LDA predicts that GaBPSb (P3m1) (-0.8% biaxial strain in the (10-10) plane) has a lowest optical phonon at the zone centre (negative if imaginary) of 72.71 cm⁻¹.
PBE gives MoWO6 (P4mm) (-2.4% biaxial strain in the (001) plane, other dimensions held) a computed smallest direct gap of 0.173 eV.
MACE-MPA-0 (machine-learned potential) gives Fe3PtNi4 (P4/mmm) (+1% uniaxial strain along [001]) a volume of 12.0 Å³ per atom.
PBE predicts that BaSrW2O6 (Fm-3m) has a density of states within about 0.2 eV of the Fermi level of 0.311 states/eV per atom.
LDA predicts that Au2ClI (Amm2) has a density of states within about 0.2 eV of the Fermi level of 0.165 states/eV per atom and a mean Fermi velocity of 4.222 10⁵ m/s.
PET-OMAD-S+D3(BJ) (machine-learned potential) predicts that InGaSSe (P-6m2) (-0.75% biaxial strain in the (0001) plane) has a lowest optical phonon at the zone centre (negative if imaginary) of 24.43 cm⁻¹.
PBE gives rutile-type ZnF2 (+3% uniaxial strain along [001]) (remark: doubtful) a hole mass (harmonic mean over directions) of 3.640 m_e.
PBE gives Sr2RuNbO6 (I4/m) (-3% uniaxial strain along [110], other dimensions held) a magnetic moment of 0.10 μB per atom.